Calculated properties

NH3-assisted hydrolysis of the Si–O bond in Si(OH)3–OPO(OH)2 (PSG cluster model) in aqueous solution, microsolvated by 3 extra waters, 1 mol/L etchant, associative route by ωB97M-V/SMD//B3LYP-D4 (remark: this method missed its lab check) => electronic energy change on forming the reactant complex from the isolated reactants -138.4 kJ/mol, electronic energy ΔE of transition state 1 (hydrogen transfer and Si–O bond formation) referenced to the free reactants -86.8 kJ/mol, electronic energy of the intermediate adduct with respect to the isolated reactants -104.9 kJ/mol, electronic energy of the silicon–oxygen bond cleavage transition state (TS2) referenced to the infinitely separated reactants -98.5 kJ/mol, ΔEel(separated reactants → product complex) -133.7 kJ/mol
Sc–N bond cleavage in ScCl2(H2O)-NHSc(OH)2(H2O) (a cluster model of ScN) by OH⁻ in aqueous solution, hydrolysis in 1 M etchant with 3 extra explicit solvent waters by ωB97M-V/SMD//B3LYP-D4 (remark: this method missed its lab check; includes the metal's uptake of water; the metal may hold too few waters; forms with a further bridge, which can be much lower, were left out) => electronic energy change on forming the reactant complex from the isolated reactants -219.4 kJ/mol, electronic energy of the transition state relative to the separated reactants (Sc-N breaks and H transfer) -153.9 kJ/mol, ΔEel(separated reactants → product complex) -265.0 kJ/mol
Si(OH)3–CH3 + H3O⁺(aq) (Si–C acid hydrolysis, low-k OSG cluster model), explicit solvation by 4 extra waters, 1 molar etchant, dissociative channel by ωB97M-V/SMD//B3LYP-D4 (remark: this method missed its lab check; probably too high, as the hydronium must stay beside the bond) => electronic energy change on forming the reactant complex from the isolated reactants -43.0 kJ/mol, electronic energy of the first intermediate relative to the separated reactants (with the bond broken and nothing in its place) 89.5 kJ/mol, electronic energy of TS2 (H transfer) relative to the separated reactants 91.3 kJ/mol, electronic energy of the second intermediate relative to the separated reactants (with the bond broken and nothing in its place) 90.6 kJ/mol, ΔEel(separated reactants → product complex) -115.5 kJ/mol
OH⁻ attack in water that cleaves the Ge–O bond of Ge(OH)3-OSiH3 (a molecular model of SiGe oxide), microsolvated by 6 extra waters, 1 mol/L etchant, associative route by ωB97M-V/SMD//B3LYP-D4 (remark: this method missed its lab check) => electronic energy change on forming the reactant complex from the isolated reactants -88.7 kJ/mol, electronic energy of TS1 (Ge–O bond formation) relative to the isolated reactants -66.6 kJ/mol, Eel(INT1, adduct) − Eel(separated reactants) -69.8 kJ/mol, electronic energy of TS2 (H transfer) relative to the separated reactants -69.7 kJ/mol, electronic energy of the adduct intermediate IM2 with respect to the separated reactants -114.5 kJ/mol, TS3 electronic energy (Ge-O bond breaks, vs. free reactants) -75.9 kJ/mol
the aqueous cleavage of the Si-N bond of SiF3-NHSi(OH)3 (a cluster model of silicon nitride) by acid hydrolysis with H3O⁺, 3 further explicit waters, etchant at 1 mol/L, associative path by ωB97M-V/SMD//B3LYP-D4 (remark: this method missed its lab check) => electronic energy change on forming the reactant complex from the isolated reactants -41.6 kJ/mol, electronic energy of TS1 (Si–O bond formation) relative to the isolated reactants -31.6 kJ/mol, Eel(INT1, adduct) − Eel(separated reactants) -39.5 kJ/mol, electronic energy of TS2 (H transfer) relative to the separated reactants -18.1 kJ/mol, electronic energy of the adduct intermediate IM2 with respect to the separated reactants -31.4 kJ/mol, electronic energy of the third transition state (hydrogen transfer) with respect to the separated reactants -21.2 kJ/mol
the aqueous cleavage of the Hf-N bond of HfF3-NH2 (a cluster model of the oxidised surface of a nitride of Hf) by HF, 3 further explicit waters, etchant at 1 mol/L, a path on which the metal first binds the new group by ωB97M-V/SMD//B3LYP-D4 (remark: this method missed its lab check; includes the metal's uptake of water; the metal may hold too few waters) => electronic energy change on forming the reactant complex from the isolated reactants -215.0 kJ/mol, electronic energy ΔE of transition state 1 (hydrogen transfer and Hf–F bond formation) referenced to the free reactants -180.2 kJ/mol, ΔEel of the intermediate vs. separated reactants (scissile bond intact, new non-aqua ligand on the metal) -262.1 kJ/mol, electronic energy of the hafnium–nitrogen bond cleavage transition state (TS2) referenced to the infinitely separated reactants -222.0 kJ/mol, ΔEel(separated reactants → product complex) -273.1 kJ/mol